r²SCAN run on tetragonal YPt₂Si₂ (space group I4/mmm) (remark: not checked against measurements; the lattice has imaginary phonons at 295 K in one or more functionals) finished: Si-s fraction of the projected DOS at the Fermi energy = 3 %, Si p-state weight in the summed PDOS at E_F = 25 %, PDOS_Si-d(E_F)/ΣPDOS(E_F) = 1 %